Formula & Symmetry & Method & Net magnetic moment [μB/atom] \\
\hline
MnFeO2(OH)2 & No. 43 & r2SCAN+U & 0.00 \\